First-principles data

HSE06 on r²SCAN+rVV10 geometries run on Ga,F-codoped polar orthorhombic ZrO2 (Pca2₁) with Ga on 12.5% of cation sites and F on 6.25% of anion sites, σ = 0, Zr28Ga4O60F4 SQS (one configuration), homogeneous P reversal through P4_2/nmc finished: calculated electronic band gap (at the transition state) = 5.59 eV